First-principles data

tetragonal Ir3Pd5 (space group P4/mmm, tetragonal) | PET-MAD-S 1.6 (machine-learned potential) | formation energy 0.16 eV atom⁻¹
Mg3CdO4 (space group Cmmm) | DFT (r2SCAN) | formation energy -2.47 eV atom⁻¹
monoclinic O6Ta2Ti (space group C2/m, monoclinic), C2/m order with 67% unlike pairs | MACE-MPA-0 (machine-learned potential) | formation energy -2.94 eV atom⁻¹
tetragonal CuMn3P4Sr2 (space group P-4m2, tetragonal) | hybrid DFT (HSE06) (remark: doubtful: it includes the strain energy of another functional's geometry) | formation energy -0.68 eV atom⁻¹
orthorhombic AgW2 (space group Fmmm, orthorhombic) | r2SCAN+rVV10 | formation energy 0.47 eV atom⁻¹
tetragonal Co2FeNi (space group P4/mmm, tetragonal) | PET-OMat-S (machine-learned potential) | formation energy -0.03 eV atom⁻¹
LiNbRhIn (space group F-43m) | RPA@r2SCAN | formation energy -0.42 eV atom⁻¹
tetragonal Ag4LiSc5 (space group P4/mmm, tetragonal) | hybrid DFT (HSE06) | formation energy -0.19 eV atom⁻¹
LaPdGa (space group P-6m2) | DFT (r2SCAN) | formation energy -0.88 eV atom⁻¹
tetragonal Cd2PbS3 (space group I4/mmm, tetragonal) | vdW-DF-C09 (remark: doubtful: it includes the strain energy of another functional's geometry) | formation energy -0.68 eV atom⁻¹
monoclinic HNaSn (space group P21/m, monoclinic) | DFT (r2SCAN) | formation energy -0.16 eV atom⁻¹
orthorhombic Ba2BiO6Ta (space group Pmm2, orthorhombic) | DFT (r2SCAN) | formation energy -2.69 eV atom⁻¹
tetragonal Cu5MnSb (space group P4/mmm, tetragonal) | hybrid DFT (HSE06) (remark: doubtful: it includes the strain energy of another functional's geometry) | formation energy 0.10 eV atom⁻¹
rhombohedral GaNi2PtSc4 (space group R-3m, rhombohedral) | PET-OMat-S (machine-learned potential) | formation energy -0.71 eV atom⁻¹
orthorhombic Au3Ba2P3 (space group Immm, orthorhombic) | DFT (PBEsol) | formation energy -0.63 eV atom⁻¹
orthorhombic Al4Co2Pt (space group Imm2, orthorhombic) | OFR2 (remark: doubtful: it includes the strain energy of another functional's geometry) | formation energy -0.40 eV atom⁻¹
Ti10PdPt (space group C2/m) | vdW-DF2 | formation energy -0.26 eV atom⁻¹
monoclinic Ag5Si3 (space group C2/m, monoclinic) | DFT (r2SCAN) | formation energy 0.28 eV atom⁻¹
CrW3C2N2 (space group P3m1) | RPA@r2SCAN | formation energy -0.19 eV atom⁻¹
orthorhombic Cu3HfTa2Zn6 (space group Cmm2, orthorhombic) | hybrid DFT (HSE06) (remark: doubtful: it includes the strain energy of another functional's geometry) | formation energy -0.03 eV atom⁻¹
monoclinic Ge2HgPd8 (space group C2/m, monoclinic) | MACE-MPA-0 (machine-learned potential) | formation energy -0.35 eV atom⁻¹
trigonal Cl6Cs2Ta (space group P-3m1, trigonal) | DFT (r2SCAN) | formation energy -1.91 eV atom⁻¹ [observed: Cl6Cs2Ta (Fm-3m): formation enthalpy -1711 kJ/mol (single crystal, 298 K)]
monoclinic GeO8PbZn4 (space group C2/m, monoclinic) | hybrid DFT (HSE06) | formation energy -1.41 eV atom⁻¹
tetragonal Ag3Y4Zn (space group P4/mmm, tetragonal) | DFT (r2SCAN) | formation energy -0.37 eV atom⁻¹
monoclinic ordered P4Se0.5S2.5 (space group C2/m, monoclinic) | rev-vdW-DF2 | formation energy 0.01 eV atom⁻¹
tetragonal Bi2Ga3P (space group P4/mmm, tetragonal) | hybrid DFT (HSE06) | formation energy 0.20 eV atom⁻¹
trigonal GePTl (space group P3m1, trigonal) | hybrid DFT (HSE06) (remark: doubtful: it includes the strain energy of another functional's geometry) | formation energy 0.13 eV atom⁻¹
RbCdSbCl6 (space group P312) | MACE-MPA-0 (machine-learned potential) | formation energy -1.35 eV atom⁻¹
Y2AsP (space group P4/mmm) | DFT (PBEsol) | formation energy -1.62 eV atom⁻¹
hexagonal AgAuMg3RhY3 (space group P-6, hexagonal) | DFT (r2SCAN) | formation energy -0.59 eV atom⁻¹
Se2Cl (space group C2/m) | rev-vdW-DF2 | formation energy -0.20 eV atom⁻¹
cubic BiO6Pb2Sc (space group Fm-3m, cubic) | vdW-DF-cx (remark: doubtful: it includes the strain energy of another functional's geometry) | formation energy -1.68 eV atom⁻¹